Computed values

1. ZnTa2N4 in I4_1/amd, substitutional Li on the Zn site, 1 of 4 replaced: r2SCAN+D3(BJ)-ATM energy of substitution 0.59 eV
2. In5GaTeSe5, neutral Te-on-Se antisite (site 2 of 5) in a sheet, 36-atom cell, from the pure elements: HSE06 (remark: doubtful: it includes the strain energy of another functional's geometry) E_form 0.31 eV